Simulation summary

Formula	Space group	System	Functional	Remark	Defect formation enthalpy ΔH_f [eV]
MoS3SeW	No. 156	neutral sulfur vacancy (VS) (site 2 of 3), relative to the pure elements, supercell of 24 atoms	DFT (PBE)	doubtful: it includes the strain energy of another functional's geometry	2.71
B1 CdS	-	neutral lithium interstitial (Li_{i}), supercell of 32 atoms, under cadmium-rich conditions	optB88-vdW	doubtful: it includes the strain energy of another functional's geometry	-0.51
Cu5Mg3	No. 21	neutral magnesium vacancy (VMg) (next to 10 Cu and 2 Mg), supercell of 32 atoms, under magnesium-rich conditions	revPBE+D3(BJ)	doubtful: it includes the strain energy of another functional's geometry	1.76
Si4TaTi3	No. 47	neutral tantalum vacancy (VTa), relative to the pure elements, supercell of 32 atoms	DFT (PBE)	-	1.26
C6Hf2NbTa3	No. 6	neutral hafnium on the tantalum site (HfTa) (site 3 of 3), relative to the pure elements, supercell of 24 atoms	DFT (PBEsol)	-	-0.68
S4SnZr	No. 164	neutral sulfur on the tin site (SSn), relative to the pure elements, supercell of 24 atoms	r2SCAN+rVV10	doubtful: it includes the strain energy of another functional's geometry	3.37
Al2O3	No. 148	neutral aluminum vacancy (VAl) (site 1 of 3), supercell of 70 atoms, under oxygen-rich conditions	DFT (PBEsol)	-	4.89
B2 RuTi	No. 221	neutral ruthenium vacancy (VRu), supercell of 32 atoms, under ruthenium-rich conditions	revTPSS	doubtful: it includes the strain energy of another functional's geometry	3.19
Pt2Si	No. 139	neutral platinum on the silicon site (PtSi), supercell of 24 atoms, under silicon-rich conditions	SevenNet-l3i5 (machine-learned potential)	doubtful	3.53
NbSe4W	No. 187	neutral niobium on the tungsten site (NbW), relative to the pure elements, supercell of 24 atoms	optB88-vdW	doubtful: it includes the strain energy of another functional's geometry	-0.91
BaTiO3	Amm2	neutral O vacancy (next to 1 Ti), under -1.6% of biaxial strain in the (001) plane, 30-atom cell, from the pure elements	DFT (PBEsol)	-	5.35
TaW3S7Se	P3m1	neutral S vacancy (site 5 of 7), 36-atom cell, from the pure elements	SevenNet-0 (machine-learned potential)	doubtful: it includes the strain energy of another functional's geometry	2.77